DFT results

vdW-DF2 gives a (100) slab of intermetallic Pt4CuGa (C2/m, No. 12) (11.0 Å thin film) a N(E) within ~0.2 eV of EF of 0.667 states/eV per atom.